First-principles data

LuRu2Ga in Fm-3m, (100) surface by DFT-r2SCAN => specific surface energy 1.57 J m⁻²
Tl₂Ge₂O₇ in P2₁/c, monoclinic, (120)-oriented surface by DFT-r2SCAN => specific surface energy 0.88 J m⁻²
Ca3MgHf3ZrO12 in R3, (01-18) surface by DFT-r2SCAN => specific surface energy 1.11 J m⁻²
CoNi in Pmma, orthorhombic, (100)-oriented surface by DFT-PBEsol => specific surface energy 2.43 J m⁻²
TaNiB in Pnma, orthorhombic, (101)-oriented surface, spin polarisation off by DFT-r2SCAN => specific surface energy 3.63 J m⁻²
ThNi₄Al in Cmmm, orthorhombic, (201)-oriented surface, spin polarisation off by DFT-r2SCAN => specific surface energy 1.89 J m⁻²
MnFeB₂ in I4₁md, tetragonal, (112)-oriented surface by DFT-r2SCAN => specific surface energy 2.23 J m⁻²
PaNi₂OsBe₂ in Cmmm, orthorhombic, (041)-oriented surface, spin polarisation off by DFT (LDA) => specific surface energy 2.63 J m⁻²